Simulation summary

Nb-site Sn at the (11-20) 180° domain boundary in R3c LiNbO3, Y-wall, charge state -1, defect site (0, 0, 0) in rhombohedral coordinates of the non-polar reference structure, 82 Å² wall area per defect by PBEsol on r2SCAN+rVV10 geometries (remark: not checked against measurements) → clean-wall barrier for an equal wall area 0.172 eV
the reaction SiI3CH3* → SiI2CH3* + I* on Si-terminated C54-TiSi2(111) by rev-vdW-DF2 (remark: this method missed its lab check) → barrier height from the adsorbed reactant to the transition state 0.27 eV, ETS − E(gas-phase reactant) -0.42 eV
the Si adatom on Si-terminated MnP-type PdSi(100), ideal cut by RPBE + transition-state theory with r2SCAN vibrations (remark: the same calculation in r2SCAN missed its lab check on pure metals' adatoms; a lower path may exist; another, rearranged cut of this plane is lower; this ideal face wouldn't be stable in equilibrium) → log10 D_defect (cm²/s) at 300 °C, ⊥ [010] -6.7
glassy CaMgSi2O6, reaction Mg-O + H2O → Mg-OH + H-O of one molecule with one Mg-O bond, minimum from a search over such bonds by r2SCAN+rVV10 (remark: barely checked against measurements; a learned potential made the glass; probably about 0.2 eV too low, to judge by coupled cluster on molecules; the search is unsure in glasses with a metal; the molecule may have easier ways to react; the attacked bond doesn't fully break; includes a lasting rearrangement of the glass) → barrier height ΔE‡ relative to the infinitely separated molecule and glass -0.96 eV
clean (110) surface of RuAl, Cl atom (in Cl3Ti; bonded to Ti, and to Ru of the surface; one of 3 alike) of reacted TiCl4 (split into Cl3Ti (on Al and Ru) and Cl (on Al and Ru)), at a coverage of 1.00/nm² by PBEsol ΔSCF on r2SCAN+rVV10 geometries (remark: not checked against measurements; other products may be lower) → BE(Cl 2p3/2) + Φ(adsorbate-free surface) − BE(Cl 2p3/2, Cl bonded to Ti in TiCl4 gas) -2.44 eV
ScF3(100), fivefold site, reaction Sc* + F* + Al(CH3)3(g) → Sc(CH3)* + AlF(CH3)2(g) at a top Sc atom (originally bonded to 5 F), 1.62 nm² slab cell by ωB97M-V//r2SCAN+rVV10 (remark: not checked against measurements; a state may be metastable) → reaction energy ΔE for taking up the ligand 0.73 eV
interstitial H near the interface of HfO2 on Si(001), 7.9 Å into the Si from interface 2, the lower (001) face of Si against HfO2, bonded to 2 Si at charge +1, bonded to 1 Si at charge -1, Fermi level at the VBM of Si, against H2 molecules by DFT-HSE06 (remark: one site in one model; not checked against measurements) → defect formation energy in charge state 0 1.73 eV, defect formation energy in charge state -1 2.44 eV
β-Si3N4, silver substitutional on silicon (AgSi), total magnetic moment 3 μB for q = 0 and 2 μB for q = -1 by DD-r2SCAN (remark: such barriers missed their lab check, and real ones can be far lower) → Eb (Marcus), hole capture, q = -1 0.21 eV
the aqueous reaction HF + Ge(GeH3)4 → GeF(GeH3)3 + GeH4, undissociated molecules at 1 mol/L in pure water, no explicit solvent by PBE0-D3(BJ)/SMD//B3LYP-D4 (remark: checked against only a few measurements; the continuum hydrates HF too weakly) → Gibbs free energy of reaction at 25 °C 4.4 kJ mol⁻¹
surface reaction MoF5(ads) + Si(ads) → MoF4(ads) + SiF(ads) on Mo(110) by harmonic transition-state theory on RPBE//rev-vdW-DF2 → log10 of the site-normalized forward rate constant in s⁻¹ at unit coverages, 200 °C 5.1, log10 of the site-normalized forward rate constant in s⁻¹ at unit coverages, 300 °C 6.5, log10 of the site-normalized forward rate constant in s⁻¹ at unit coverages, 400 °C 7.5, log10 of the reverse rate constant in s⁻¹ at 300 °C, per site at unit coverages -1.5
acetylacetone (enol) adsorbed on hydroxylated β-Ga2O3(010), with 5.8 terminal OH and 5.8 bridging OH per nm², coverage 0.73 per nm², reacted: split into C5H7O2 (on Ga) and H (on O), 1 O-H bond opened by r2SCAN+rVV10 (remark: not checked against measurements; other products may be lower) → energy change on reactive adsorption of the gas-phase molecule (negative if exothermic) -1.26 eV
atomic H adsorbed on hydroxylated tetragonal SrTiO3(001), SrO-ended, with 3.3 OH that bridge two Sr and 3.3 lattice OH per nm², surface coverage 0.83 /nm² by r2SCAN+rVV10 (remark: the program warned about an electronic state; a self-trapped state could be lower; the gap nearly closes, so it's sensitive to the cell and method; the real surface's reconstruction is left out; the surface is metastable, as it has a lower form) → shortest bond from adsorbate H to surface O 0.98 angstrom
diamond cubic Si in No. 227, carbon-germanium pair (C_i–Ge_Si), charge -1, spin 1/2, about Cs symmetry, nucleus: Si with 1 C at 1.80 Å, 2 Si at 2.32 Å and 1 Ge at 2.47 Å, 3.02 Å from the atom with the most spin by PBEsol on HSE06 geometries → ∫(ρ↑ − ρ↓) dV over the atom's Voronoi cell 0.015 electrons
zinc-blende GaSb, chlorine interstitial defect (Cl_i), μi = μi(pure element) for every species by DFT-HSE06 (remark: an unsure finite-size correction; a lower state may be missing; not checked against measurements) → ΔHf (EF = E_VBM + Eg/2) 1.25 eV, lowest-formation-energy charge state at midgap -1 e, formation energy at the VBM for charge state -1 1.68 eV
isolated Br⁰–Mo⁰ atom pair, spin-polarized (unrestricted), lowest state found by scalar-relativistic r2SCAN → total spin squared ⟨S²⟩ at an interatomic distance of 1.3 Å 0.75, total spin squared ⟨S²⟩ at an interatomic distance of 1.4 Å 0.75, total spin squared ⟨S²⟩ at an interatomic distance of 1.5 Å 8.76, total spin squared ⟨S²⟩ at an interatomic distance of 1.6 Å 8.76, total spin squared ⟨S²⟩ at an interatomic distance of 1.8 Å 8.76, total spin squared ⟨S²⟩ at an interatomic distance of 2 Å 8.76
aq. H2O2 oxidation of Ga(OH)2(H2O)-AsH2 (Ga-As bond, GaAs cluster model), 1 M etchant solution, multistep oxidation mechanism, no additional H₂O modeled explicitly by ωB97M-V/SMD//B3LYP-D4 (remark: this method missed its lab check; probably too high, as this functional overestimates saddles with a long O-O bond; includes the metal's uptake of water; the metal may hold too few waters) → electronic energy of the second transition state relative to the separated reactants (Ga-O forms, As-O forms, Ga-As breaks, O-O breaks and 2 H transfers) 75.8 kJ/mol
amorphous In-Ga-Zn oxide (In:Ga:Zn = 3:1:2), Zn atom (bonded to 4 O; 3.54 Å from the defect) at an O vacancy holding one H (charge +1; as H on metal; the missing O was bonded to 1 In, 1 Ga and 2 Zn; nearest metals Zn at 2.0 Å, Zn at 2.0 Å, In at 2.5 Å, Ga at 2.9 Å and Ga at 3.2 Å) by LAK on r2SCAN geometries (remark: such values missed their lab check; a learned potential made the glass) → ⁶⁷Zn quadrupolar coupling constant C_Q -14.5 MHz
gas-phase ion-pair formation e⁻ + Ta(NtBu)(NEtMe) → Ta(NtBu)⁻ + NEtMe⁺ (rearranged) + e⁻ by r2SCAN-D4//ωB97X-D3(BJ) (remark: not checked against measurements) → thermodynamic energy threshold E_thr at 0 K 8.48 eV
N2H4* → NH2NH* + H* on Rh(211) precovered with 9.4 NH/nm², surface cell area 1.07 nm² by optB88-vdW//rev-vdW-DF2 (remark: not checked against measurements) → ΔrE for separately adsorbed species -0.10 eV
surface reaction CCHCCH2O(ads) + O(ads) → CCHCCHO(ads) + OH(ads) on Ru(10-11) by optB88-vdW//rev-vdW-DF2 (remark: the same calculation in rev-vdW-DF2 missed its lab check) → reaction barrier referenced to the separately adsorbed reactants 1.62 eV
bond scission in MoF6* giving MoF5* + F* on Si-terminated tetragonal MoSi2(112) after adsorption of an additional 16.9 Si atoms nm⁻², slab cell with a surface area of 1.24 nm² by harmonic transition-state theory on optB88-vdW//rev-vdW-DF2 (remark: the same calculation in rev-vdW-DF2 missed its lab check on clean surfaces' barriers; the layer rearranges into a lower form than its reference; the layer has a lower arrangement that the search missed; the surface itself rearranges; counts from the reactant's rearranged layer; only an estimate, as no saddle converged; further bonds break past the saddle) → decadic logarithm of the forward rate coefficient in s⁻¹ at 200 °C 12.2, decadic logarithm of the forward rate coefficient in s⁻¹ at 300 °C 12.3, decadic logarithm of the forward rate coefficient in s⁻¹ at 400 °C 12.4
gas-phase reaction AsI2 → AsI + I by a collision-limit estimate on CCSD(T)//PBE0-D3(BJ) (remark: not checked against measurements) → upper bound on log10(k∞/s⁻¹) at 200 °C -4.9, upper bound on log10(k∞/s⁻¹) at 300 °C -1.4, upper bound on log10(k∞/s⁻¹) at 400 °C 1.1
amorphous Al2O3 with 7.2×10¹⁴ OH/cm², reaction [C2H3O2]* + Mo(cht)(CO)3 → [C2H3O2]Mo(cht)(CO)2* + CO (Mo(cht)(CO)3 = tricarbonyl(cycloheptatriene)molybdenum) at a full inhibitor layer of acetic acid (bound by AcOH + OH* → C2H3O2* + H2O; 5.4 per nm²), in-plane cell area 1.11 nm² by HSE06-D3(BJ)//r2SCAN+rVV10 (remark: not checked against measurements; one patch of a glass that a learned potential made; the reference layer relaxed to a lower form; the slab has a lower form) → reaction energy from the separated reactants to the adsorbed products 0.53 eV, reaction energy from the separated reactants to the separated products 0.78 eV
a-InGaZnO (In:Ga:Zn = 1:2:1), O atom (bonded to 1 In, 1 Ga and 1 Zn; 2.90 Å from the defect) at an O vacancy (charge 0; the missing O was bonded to 1 In, 2 Ga and 1 Zn; nearest metals Ga at 1.6 Å, In at 1.6 Å, Zn at 1.9 Å, Ga at 3.2 Å and Ga at 3.2 Å) by HSE06 on r2SCAN geometries (remark: such values missed their lab check; a learned potential made the glass; includes a lasting rearrangement of the glass) → ¹⁷O quadrupole coupling constant (C_Q) 5.36 MHz
Ta(NtBu)(NEt2)3 adsorbed on bare Co(0001), molecularly adsorbed at 0.68 per nm² by rev-vdW-DF2 (remark: the same calculation in r2SCAN+rVV10 missed its lab check; partly dissociated, with a bond stretched by over 18%) → adsorption energy (negative if bound) -1.56 eV
SiBr2 on tetragonal WSi2(112) with Si termination by detailed balance with unit sticking on r2SCAN+rVV10//rev-vdW-DF2 (remark: the same calculation in rev-vdW-DF2 missed its lab check on binding energies) → log10 of the desorption rate constant in s⁻¹ at 200 °C -10.3, log10 of the desorption rate constant in s⁻¹ at 300 °C -5.6, log10 of the desorption rate constant in s⁻¹ at 400 °C -2.2
the gas-phase dissociation CHI⁻ → CH + I⁻ by ωB97M-V//ωB97X-D3(BJ) (remark: not checked against measurements) → energy change on dissociation at 0 K 1.38 eV
clean anatase TiO2(101) surface, Cl atom (bonded to Ti of the surface) of reacted SiMe3Cl (split into C3H9Si (on O) and Cl (on Ti)), at a coverage of 0.86/nm² by PBEsol ΔSCF on r2SCAN+rVV10 geometries (remark: not checked against measurements; other products may be lower) → Cl 2p3/2 BE shift (ref. Si-bonded Cl in TMCS gas) -2.10 eV
a-Si2N2O (NH2: 1.7 nm⁻², OH: 3.4 nm⁻², NH: 3.4 nm⁻²), reaction O-H* + Hf(NMe2)4 → O-Hf(NMe2)3* + HNMe2 (with further changes of bonds; Hf(NMe2)4 = tetrakis(dimethylamido)hafnium), in-plane cell area 1.18 nm² by rev-vdW-DF2//r2SCAN+rVV10 (remark: not checked against measurements; its edge-sharing tetrahedra may be unusually reactive; one patch of a glass that a learned potential made; other bonds change too; the slab has a lower form) → reaction energy from the separated reactants to the adsorbed products -1.89 eV, reaction energy from the separated reactants to the separated products -1.44 eV, ΔE_des (gaseous product) 0.46 eV
Ge(111), with one H on each top Ge atom, removal of one surface atom as GeH(g), 1.25 nm² cell by r2SCAN+rVV10 (remark: not checked against measurements; an upper bound) → lowest-energy removal cost among the sites examined, any ligands taken off the surface 5.63 eV
hydroxylated α-cristobalite SiO2(101) (single silanols, 4.9 OH/nm²), O atom (in C2H8AlHfO3; bonded to Al and Hf; accepting an H bond from O) of the adsorbed product of the step Hf-O-H* + AlMe3 → Hf-O-AlMe2* + CH4 (earlier: HfCl4 binds at O-H and loses Cl as HCl, then H2O replaces the grafted group's Cl with OH, releasing HCl (three times)), at a coverage of 0.61/nm² by r2SCAN on r2SCAN+rVV10 geometries (remark: the product may have lower forms) → ground-state Bader charge of O -1.41 e, O Bader charge (core-hole state, incl. hole charge) -0.81 e, adsorbate's uptake of Bader electrons in response to core ionisation (overstates the charge transfer) 0.19
the gas-phase reaction AlBr3 + H2S → AlBr2(SH) + HBr by ωB97M(2)//PBE0-D3(BJ) (remark: not checked against measurements) → ΔH_rxn at 298 K 42.1 kJ mol⁻¹